Computed values

r2SCAN+rVV10 run on a-Ta₂O₅ with OH coverage of 4.7 nm⁻², surface O atom (bonded to Ta; accepting an H bond from N; 0.4 Å below the adsorbate-free surface's top heavy atom) beside reacted SiMe3(NMe2) (turned into C5H16NSi (with H from the slab, with no bond to the surface)), adsorbed at a surface density of 0.79 × 10¹⁴ per cm² (remark: one small patch, and a learned potential made the glass; the surface is metastable, as it has a lower form; other products may be lower) finished: length of the O–Ta bond = 1.77 Å, d(H···A) of the H-bond accepted from N = 1.53 Å